Relaxed structures from a DFT study of one triplet O2 molecule in amorphous Al2O3

They can include metastable forms, forms that only their symmetry keeps from distorting, and reference structures, such as a clean host or a free molecule. Many lattices were held, and may come from another functional. Learned potentials proposed many of the starting structures, and made any amorphous part.

A cell of the film with one added O2 (44 Al and 68 O atoms, net moment 2 μB), relaxed in r2SCAN+rVV10:
112
Lattice="10.7622 0.0518 -0.1231 0.0518 10.4534 0.0866 -0.1231 0.0866 10.4539" pbc="T T T"
O 0.366 0.91 0.099
O 4.978 6.899 0.115
O 3.122 4.413 0.538
O 5.705 9.163 0.807
O 8.137 8.007 0.888
Al 3.987 8.627 0.911
Al 9.183 9.433 0.868
O 0.113 6.286 1.132
O 2.658 7.237 1.055
O 6.093 1.465 1.177
Al 10.344 4.611 1.207
Al 6.912 4.81 1.156
Al 1.205 10.459 1.446
O 2.951 10.063 1.509
O 0.035 9.06 1.74
O 8.213 0.069 1.804
O 8.648 4.403 1.815
Al 6.42 10.227 1.993
O 0.951 3.758 2.187
Al 2.764 3.85 2.161
O 6.685 6.204 2.311
O 3.741 2.429 2.533
O 5.926 3.981 2.515
Al 0.075 7.426 2.564
Al 7.829 7.484 2.572
Al 5.61 2.247 2.687
Al 3.374 0.687 2.848
Al 2.906 6.968 2.754
O 1.439 0.989 2.859
O 4.125 8.171 2.902
O 5.162 0.406 3.127
O 9.693 2.277 3.065
O 3.379 5.307 3.077
O 6.866 8.807 3.174
Al 8.678 0.891 3.272
O 9.365 7.203 3.254
Al 8.571 3.696 3.537
O 7.288 2.171 3.656
O 1.442 7.174 3.676
Al 0.469 2.911 3.782
Al 6.024 5.208 3.828
O 10.276 10.28 3.879
Al 5.439 8.342 4.02
O 10.128 4.296 4.363
Al 1.269 0.327 4.536
O 3.073 0.329 4.635
O 2.037 3.59 4.581
O 7.53 4.716 4.632
O 10.036 9.163 4.576
O 8.033 0.133 4.744
O 5.663 6.721 4.737
Al 3.222 4.844 4.774
O 4.793 4.174 5.107
O 0.599 1.737 5.309
O 1.27 9.195 5.286
Al 7.146 1.479 5.406
O 5.42 1.513 5.613
Al 1.533 7.496 5.609
O 5.403 9.054 5.627
Al 4.471 10.518 5.817
Al 10.44 5.131 5.886
O 2.738 6.078 5.886
O -0.008 6.818 6.08
Al 1.553 2.897 6.204
Al 8.494 9.578 6.195
O 7.958 2.763 6.272
Al 4.751 2.945 6.38
Al 7.622 4.523 6.433
Al 6.105 7.244 6.425
O 7.849 7.927 6.464
O 3.114 2.406 6.852
O 0.732 4.153 6.984
O 9.043 5.463 6.954
O 7.595 0.36 7.11
O 6.442 5.637 7.152
Al 9.505 7.373 7.159
O 2.224 8.011 7.222
O 9.876 9.232 7.272
O 4.688 7.428 7.547
Al 3.135 6.472 7.639
O 4.132 10.46 7.579
O 5.627 3.225 7.798
Al 8.1 2.209 7.983
O 1.458 0.248 8.144
Al 2.905 1.293 8.305
O 9.793 1.699 8.294
Al 4.733 8.972 8.372
O 7.88 3.918 8.479
Al 2.002 9.047 8.576
Al 6.066 4.726 8.691
O 3.981 5.092 8.684
Al 10.488 10.374 8.727
O 9.833 6.775 8.856
O 6.422 8.832 8.918
Al 7.45 10.235 8.853
O 1.769 2.739 9.049
Al 8.893 5.253 8.99
O 7.049 1.417 9.241
O 2 6.433 9.174
O 4.038 2.009 9.538
Al 3.225 3.62 9.477
Al 0.108 2.499 9.558
O 0.635 8.801 9.634
O 3.456 9.012 9.573
O 8.966 9.923 9.644
O 7.282 5.957 9.914
Al 5.729 2.213 10.046
O 10.118 4.144 9.966
Al 0.516 7.066 9.967
O 5.887 3.951 10.339
Al 3.348 6.141 10.345
Al 6.481 7.7 10.424

A cell of the film (44 Al and 66 O atoms), relaxed in r2SCAN+rVV10:
110
Lattice="10.7622 0.0518 -0.1231 0.0518 10.4534 0.0866 -0.1231 0.0866 10.4539" pbc="T T T"
O 6.11 3.852 -0.014
O 0.257 1.066 0.382
O 3.069 4.419 0.419
Al 9.146 9.472 0.839
O 8.102 8.043 0.904
O 5.585 8.919 0.873
Al 3.82 8.786 1.021
O 5.99 1.388 1.078
O 3.041 7.147 1.064
O 0.126 6.363 1.205
Al 10.389 4.653 1.303
Al 6.997 4.764 1.253
Al 1.018 0.122 1.59
O 2.81 10.138 1.647
O 8.124 0.09 1.748
O 10.681 9.233 1.765
O 8.706 4.391 1.937
Al 6.329 10.162 1.944
Al 2.786 3.862 2.072
O 0.985 3.753 2.241
O 6.649 6.204 2.304
O 3.706 2.425 2.535
Al 5.581 2.203 2.625
O 5.975 3.933 2.591
Al 7.79 7.503 2.596
Al 10.761 7.596 2.564
Al 2.97 6.916 2.793
Al 3.323 0.715 3.002
O 5.117 0.409 3.117
O 1.365 1.042 3.123
O 9.711 2.216 3.132
O 3.409 5.238 3.085
O 4.017 8.258 3.085
Al 8.572 0.946 3.176
O 6.82 8.837 3.187
O 9.293 7.253 3.331
Al 8.631 3.686 3.643
O 1.446 7.153 3.588
O 7.241 2.062 3.693
Al 0.542 2.785 3.838
Al 6.02 5.16 3.914
Al 5.421 8.35 4.083
O 10.185 4.212 4.428
O 8.437 0.123 4.71
O 2.061 3.495 4.675
O 7.535 4.667 4.716
Al 1.299 0.267 4.808
O 3.087 0.251 4.782
Al 3.19 4.804 4.794
O 5.705 6.722 4.77
O 0.671 9.192 4.903
O 4.783 4.193 5.215
Al 7.234 1.349 5.453
O 0.587 1.687 5.514
Al 1.374 7.677 5.451
O 5.489 1.516 5.749
O 2.671 6.182 5.71
O 5.508 9.094 5.672
Al 10.502 5.113 5.901
Al 4.529 10.522 5.938
O -0.029 6.798 6.038
Al 8.627 9.501 6.153
O 7.911 2.718 6.336
Al 1.575 2.886 6.328
O 7.897 7.893 6.434
Al 4.792 2.97 6.521
Al 7.626 4.509 6.547
Al 6.118 7.267 6.461
O 3.149 2.351 6.939
O 7.619 0.233 7.003
O 0.847 4.246 7.033
O 9.096 5.409 6.974
Al 9.51 7.292 7.14
O 2.122 8.142 7.068
O 6.508 5.713 7.288
O 9.932 9.148 7.282
Al 2.997 6.542 7.44
O 4.586 7.458 7.464
O 4.177 10.432 7.677
Al 8.146 2.217 8.034
O 5.523 3.41 8.014
O 1.446 0.111 8.222
Al 2.87 1.185 8.363
O 9.797 1.646 8.364
Al 4.695 8.91 8.439
O 7.936 3.901 8.504
O 3.501 5.094 8.466
Al 1.926 8.839 8.673
Al 10.459 10.293 8.66
Al 7.412 10.193 8.764
Al 6.111 4.945 8.916
O 9.839 6.757 8.85
O 6.402 8.783 8.945
O 1.652 2.62 9.001
O 6.956 1.382 9.104
Al 8.964 5.209 9.052
O 1.968 6.831 9.178
Al 3.063 3.601 9.324
O 3.948 2.026 9.562
O 8.914 9.938 9.606
Al 0.057 2.464 9.68
O 3.429 9.009 9.652
O 0.524 8.855 9.78
Al 5.675 2.272 9.936
O 7.514 5.885 10.046
O 5.133 6.485 9.974
Al 0.405 7.119 10.031
O 10.157 4.162 10.053
Al 3.389 6.125 10.146
Al 6.506 7.583 10.414
